Simulation summary

| Compound | Space group | Case | Theory | e²qQ/h of ²⁷Al [MHz] | Spin density integrated over the atom's Voronoi cell [electrons] |
|---|---|---|---|---|---|
| wurtzite AlN | P63mc | C on N's site next to a vacancy of N, charge +1, spin 1/2, about Cs symmetry, nucleus: Al with 3 N at 1.84 to 1.90 Å, 3.42 Å from the atom with the most spin | DD-PBE0 on HSE06 geometries | 21.5 | 0.142 |